Computed values

VAgAu (space group C2/m), 2 + 2 superlattice by DFT-r2SCAN -> average nearest-neighbor distance around Au (CN = 12) 2.862 Å, average nearest-neighbor distance around Ag (CN = 12) 2.867 Å